DFT results

[HSE06 on r2SCAN+rVV10 geometries] 6-layer stack of BN in Ab Bc Ca Bc Ca Bc stacking, stacking order: bottom → top, anions: uppercase (remark: not checked against measurements): mean electrostatic potential at layer 2's atoms minus layer 1's (from the bottom) = 134.7 mV, mean electrostatic potential at layer 3's atoms minus layer 2's (from the bottom) = 115.5 mV, mean electrostatic potential at layer 4's atoms minus layer 3's (from the bottom) = -111.5 mV, mean electrostatic potential at layer 5's atoms minus layer 4's (from the bottom) = 109.2 mV, mean electrostatic potential at layer 6's atoms minus layer 5's (from the bottom) = -130.3 mV